{"formula": "TiSc₂N₃", "sg": "Immm", "xc": "PET-OMAD-S (machine-learned potential)", "volume [Å³ per atom]": 10.4}
{"formula": "ZnSn₂BeTe₄", "sg": "C2/m", "xc": "PET-MAD-S 1.6 (machine-learned potential)", "volume [Å³ per atom]": 26.4}